Simulation summary

With PBEsol, we obtain for As2CoPd7 in I4/mmm a magnetic moment of 0.00 μB/atom.